DFT results

- rhombohedral Rb6OBr4 [R-3c, rhombohedral]: r²SCAN+rVV10 magnetic moment 0.00 μB per atom
- cubic Ga8BiAs7(111) [F-43m, cubic]: r²SCAN (remark: may be polar) surface energy γ 0.88 J/m2
- tetragonal Ag2InGaSe4 [I-4, tetragonal]: the study of doping limits (r²SCAN, against HSE06's band edges) n-type doping limit below the conduction band minimum -0.029 eV, lowest Fermi level attainable by p-type doping, referenced to the VBM -0.03 eV
- Cu2ZrSn [P63/mmc], (11-20) surface, slab: large: RPBE ΔE_ads(H2O) at the RPBE level -0.82 eV, ΔE_ads(NH3) at the RPBE level -1.06 eV, ΔE_H2O* − ΔE_NH3* calculated with RPBE 0.235 eV
- Ru2Ge3 [Pbcn], interstitial Ni: r²SCAN binding energy of a single interstitial Ni atom -0.90 eV, volume occupied by a single inserted Ni atom 8.2 Å^3, Ni-induced change in net cell magnetic moment (one atom added) 0.00 μ_B
- α-sodium aluminum dioxide: r²SCAN mean atomic volume 9.4 Å3/atom
- Rb3CuO2 [P21/c], gap: HSE06, wavelength: 589, thickness: 500: r²SCAN with independent particles and HSE06's gap, at long wavelengths independent-particle refractive index in the long-wavelength limit 1.77, long-wavelength birefringence in the independent-particle approximation 0.020
- BiSbTe [P3m1]: r²SCAN+rVV10 bulk modulus B 36 GPa